DFT results

substitutional titanium on the tungsten sublattice of a suspended 2H-WSe2 monolayer at 2% compressive biaxial strain
functional: HSE06 hybrid DFT
remark: such sites, shapes and spins missed their lab check
Bader charge on Ti (q = -1): 1.57 e
spin magnetic moment per supercell, charge state -2: 0.0 μ_B
separation between the Ti atom and its closest neighbour, Se, for q = -2: 2.51 Å
Bader charge on Ti (q = -2): 1.56 e